{"compound": "BiAuF8", "space_group": "P21/m", "method": "r²SCAN+rVV10", "modulus of elasticity in shear [GPa]": 15.0, "modulus of elasticity [GPa]": 40.0, "Poisson's ratio ν": 0.33, "crystallographic density D_x [g/cm^3]": 6.62, "K [GPa]": 38.3, "universal anisotropic index": 0.36}
{"compound": "Ba2IrAuGe", "space_group": "P4/nmm", "method": "DFT (r2SCAN)", "number of 4s electrons per germanium atom in filled states": 1.6, "centre of gravity of the occupied Ge 4s states with respect to the Fermi energy [eV]": -8.98, "number of 4p electrons per germanium atom in filled states": 3.2, "centre of gravity of the occupied Ge 4p states with respect to the Fermi energy [eV]": -3.51}
{"compound": "K3LaSb2O6", "space_group": "P-3m1", "method": "r²SCAN + spin-orbit coupling", "spin splitting ΔE_VB [meV]": 0.00, "valence-band spin-splitting strength α_v [eV Å]": 0.00, "spin-orbit-induced spin splitting in the conduction band [meV]": 0.00, "spin-splitting coefficient α_CB [eV Å]": 0.00}
{"compound": "SrNbO3", "space_group": "P4/mbm", "method": "DFT (r2SCAN)", "C_abs/V of a small sphere in water (400–700 nm) [μm²/μm³]": 12, "C_abs/V of a small sphere in water (700–1350 nm) [μm²/μm³]": 51}
{"compound": "ZrSnGe", "space_group": "Cmcm", "method": "DFT (r2SCAN)", "colour parameter L*": 80, "a*": -2, "colour coordinate b*": 2, "chroma in the CIE L*a*b* colour space": 3}
{"compound": "BiCu2VO6", "space_group": "P-1", "method": "hybrid DFT (HSE06)", "maximum absolute site-projected moment within Cu spheres [Bohr magnetons]": 0.75}
{"compound": "Fe2AlGe", "space_group": "P4/mmm", "method": "DFT (r2SCAN)", "number of 3d electrons per iron atom in filled states": 7.0, "centre of gravity of the occupied Fe 3d states with respect to the Fermi energy [eV]": -2.11, "number of 3p electrons per aluminum atom in filled states": 2.3, "centre of gravity of the occupied Al 3p states with respect to the Fermi energy [eV]": -4.60, "number of 4s electrons per germanium atom in filled states": 1.3, "centre of gravity of the occupied Ge 4s states with respect to the Fermi energy [eV]": -9.89}
{"compound": "RbNa2B6O10Cl", "space_group": "P2_12_12_1", "method": "DFT (r2SCAN)", "first-neighbor distance r(B–O) [Å]": 1.35, "first-neighbor distance r(Na–O) [Å]": 2.28, "first-neighbor distance r(Na–Cl) [Å]": 2.73, "first-neighbor distance r(Rb–O) [Å]": 2.97}